Calculated properties

RPA@r²SCAN gives α-PbO2-type MgH2 (started as Pbcn) an energy relative to the rutile phase of 0.25 meV per atom.